GGA-PBEsol gives Pt2Mo-type VNi2 (Immm) a mean density of states in a window of roughly ±0.2 eV centred on E_F of 0.849 states/eV per atom and a mean magnitude of the group velocity on the Fermi surface of 3.526 10⁵ m/s. GGA-PBEsol gives a titanium dopant on a tantalum site (site 1 of 2) in Ta₂AgLiO₆ (R3) (1-in-8 replacement) a substitution energy of 1.32 eV. GGA-PBEsol gives Ru₂YSi₂ (I4/mmm) a mean density of states in a window of roughly ±0.4 eV centred on E_F of 0.518 states/eV per atom. GGA-PBEsol predicts that a neutral arsenic self-interstitial in AlInPAs (R3m) (28-site supercell) (remark: doubtful: the moment doesn't fit the electron count, so bands are partly filled on this k-mesh) has a calculated widest gap in the density of states around E_F of 0.397 eV and a calculated energy of the lowest unoccupied state relative to the highest occupied state of 0.000 eV.